Simulation summary

B5N3Sb2 (Imm2) | rSCAN | density of states within about 0.2 eV of the Fermi energy 0.140 states/eV per atom
HfPtS4 (P-3m1), +1% biaxial strain in the (0001) plane | HSE06+D3 | calculated minimum vertical band gap 2.161 eV | elastic strain energy 2.558 meV/atom | mean in-plane stress σ∥ (positive = tensile) 2.030 GPa
AgAl₇ (No. 47) | r2SCAN+SOC | density of states within about 0.2 eV of the Fermi energy 0.382 states/eV per atom
PdNiAs (No. 189) | GGA-PBEsol | density of states within about 0.4 eV of the Fermi energy 0.563 states/eV per atom | highest Γ-point phonon frequency of the simulation cell 252.3 cm-1
TaNbRu (Fmm2) | MACE-MPA-0 (machine-learned potential) | V/N 16.6 Å3/atom
SrZn₂Al₂ (No. 139) | r2SCAN+rVV10 | density of states within about 0.2 eV of the Fermi energy 0.340 states/eV per atom
α-GeTe (R3m), -0.5% uniaxial strain along [1-100] | DFT-LDA | elastic strain energy 0.166 meV/atom | uniaxial stress σ (positive in tension) -0.410 GPa
B₂NP (No. 115), +1.2% biaxial strain in the (110) plane | PET-OMat-S (machine-learned potential) | elastic strain energy 3.872 meV/atom | mean in-plane stress σ∥ (positive = tensile) 5.950 GPa
CaZnSiTe₄ (No. 82) | r²SCAN | formation enthalpy -0.66 eV atom⁻¹
AsPTe₃ (No. 10) | PBEsol+D3 | compression modulus 49 GPa
Ca₂ScBiO₆ (No. 148) | HSE | formation enthalpy -2.47 eV atom⁻¹
SnPb₃S₃Se (No. 160) | PET-MAD-S 1.6 (machine-learned potential) | V/N 27.0 Å3/atom
LaRhC₂ (No. 38) | SG4 | density of states within about 0.4 eV of the Fermi energy 0.219 states/eV per atom
MgCdGe₂P₄ (No. 82), on the lattice of MgCdSi2P4 | HSE | calculated Eg 1.98 eV
SrCa₂S₃ (No. 164) | GGA-PBEsol | V/N 23.7 Å3/atom
BaLi2Te2 (I4/mmm) | LDA (VWN) | hole effective mass (harmonic mean over directions) 0.463 m_e
BaTeSeS (Pmm2) | mBEEF (remark: doubtful: the cell and its end members may not have kept one structure) | excess enthalpy over a mechanical mixture of P4mm BaTeSe₂ and P4mm BaTeS₂ 11.77 meV/atom
Cd₃SSeTe (No. 8) | HSE (remark: doubtful) | hole effective mass (harmonic mean over directions) 0.284 m_e
Cd2Hg2SSe3 (P3m1) | r2SCAN+D3(BJ) | formation enthalpy -0.50 eV atom⁻¹
Cd₂HgZnTe₄ (No. 25) | HSE | V/N 33.7 Å3/atom
SrZn₂ (No. 141) | BLYP | density of states within about 0.2 eV of the Fermi energy 0.766 states/eV per atom
2H-YCuO2 (P63/mmc) | GGA-PBEsol | calculated Eg 2.67 eV; vs measured: YCuO2 (phase not stated): optical gap 3.5 eV
3R-MoS2 (R3m), +2% uniaxial strain along [1-100], other dimensions held | r2SCAN+D3(BJ) | softest optical mode frequency at q = 0 (negative if unstable) 284.0 cm-1
Sn₂PtS₃Se₃ (No. 8), +2% biaxial strain in the (001) plane | DD-r2SCANH | calculated Eg 1.45 eV